Simulation summary

Q: What does r²SCAN+rVV10 give for α-dinitrogen tetraoxide?
A: The splitting of the top two valence bands is 0.00 eV.

Task: estimate the r²SCAN+rVV10 result for HfGeTe3 (space group Pnma).
Answer: splitting of the top two valence bands 0.00 eV

Q: What does r2SCAN meta-GGA give for Ca₃Ir(CN)₃ (space group P6₃/m)?
A: The splitting of the top two valence bands is 0.00 eV.

Q: What does r2SCAN meta-GGA give for Na₂CuAsS₄ (space group I4̄)?
A: The splitting of the top two valence bands is 0.41 eV.

Q: What does r2SCAN meta-GGA give for X2 phase yttrium oxyorthosilicate?
A: The splitting of the top two valence bands is 0.06 eV.

Q: What does r²SCAN+rVV10 give for potassium sodium bromide (KNa₄Br₅) (space group C2/m)?
A: The splitting of the top two valence bands is 0.00 eV.

Task: estimate the r²SCAN+rVV10 result for C₁₂H₁₀N₂PtS₂ (space group C2/c).
Answer: splitting of the top two valence bands 0.13 eV

Task: estimate the r2SCAN meta-GGA result for strontium scandium aluminum oxide (Sr₂ScAlO₅) (space group Cmc2₁).
Answer: splitting of the top two valence bands 0.05 eV

Q: What does r2SCAN meta-GGA give for barium terbium palladium oxide (BaTb₂PdO₅) (space group P4/mbm)?
A: The splitting of the top two valence bands is 0.00 eV.

Task: estimate the r2SCAN meta-GGA result for Ta2O3(SO3)2 (space group P21/c).
Answer: splitting of the top two valence bands 0.00 eV

Q: What does r2SCAN meta-GGA give for NaRhSi₂O₆ (space group C2/c)?
A: The splitting of the top two valence bands is 0.00 eV.

Q: What does r2SCAN meta-GGA give for magnesium hafnium zirconium nitride (Mg₂HfZrN₄) (space group P2/m)?
A: The splitting of the top two valence bands is 0.00 eV.

Task: estimate the r2SCAN meta-GGA result for Ra2ScPaO6 (space group Fm-3m).
Answer: splitting of the top two valence bands 0.00 eV

Q: What does r²SCAN+rVV10 give for cesium barium lanthanum bromide (CsBa₂LaBr₈) (space group Pmmm)?
A: The splitting of the top two valence bands is 0.28 eV.

Q: What does r2SCAN meta-GGA give for lithium strontium beryllium oxide (Li₂SrBe₄O₆) (space group P4/ncc)?
A: The splitting of the top two valence bands is 0.00 eV.

Q: What does r2SCAN meta-GGA give for Nd(SO₄)Cl (space group P2₁/c)?
A: The splitting of the top two valence bands is 0.00 eV.

Task: estimate the r²SCAN+rVV10 result for (H3O)VF6 (space group P-1).
Answer: splitting of the top two valence bands 0.01 eV

Q: What does r2SCAN meta-GGA give for CaB3O4(OH)3·H2O (space group P21/c)?
A: The splitting of the top two valence bands is 0.00 eV.

Q: What does r2SCAN meta-GGA give for Nd₃SbO₇ (space group Cmcm)?
A: The splitting of the top two valence bands is 0.03 eV.

Task: estimate the r²SCAN+rVV10 result for BaMgSiSe₄ (space group P2₁/m).
Answer: splitting of the top two valence bands 0.69 eV

Q: What does r²SCAN+rVV10 give for BaSmCuTeSe2 (space group Cmcm)?
A: The splitting of the top two valence bands is 0.08 eV.

Q: What does r2SCAN meta-GGA give for Li₂InIO₆ (space group R3)?
A: The splitting of the top two valence bands is 0.04 eV.

Task: estimate the r2SCAN meta-GGA result for barium silver bismuth sulfide (Ba₂Ag₅BiS₆) (space group C2/m).
Answer: splitting of the top two valence bands 0.17 eV

Task: estimate the r²SCAN+rVV10 result for calcium indium arsenide (CaIn₂As₂) (space group R3̄m).
Answer: splitting of the top two valence bands 0.92 eV

Task: estimate the r2SCAN meta-GGA result for calcium yttrium sulfide (CaY₂S₄) (space group Pnma).
Answer: splitting of the top two valence bands 0.10 eV

Task: estimate the r2SCAN meta-GGA result for PZT 60/40 (Pb₅Zr₃Ti₂O₁₅) (space group Cm).
Answer: splitting of the top two valence bands 0.12 eV

Task: estimate the r2SCAN meta-GGA result for calcium tin phosphide (Ca₅Sn₂P₆) (space group Pbam).
Answer: splitting of the top two valence bands 0.00 eV

Q: What does r²SCAN+rVV10 give for C₁₆H₂₀ClNO₂ (space group P1̄)?
A: The splitting of the top two valence bands is 0.00 eV.

Q: What does r2SCAN meta-GGA give for BaMgBe₂(BO₃)₂F₂ (space group P3̄c1)?
A: The splitting of the top two valence bands is 0.00 eV.

Task: estimate the r²SCAN+rVV10 result for Rb3La2AcTe6 (space group C2/m).
Answer: splitting of the top two valence bands 0.00 eV

Q: What does r2SCAN meta-GGA give for CsAu (space group Cmcm)?
A: The splitting of the top two valence bands is 2.43 eV.

Q: What does r2SCAN meta-GGA give for CsSb₂F₇ (space group C2/c)?
A: The splitting of the top two valence bands is 0.31 eV.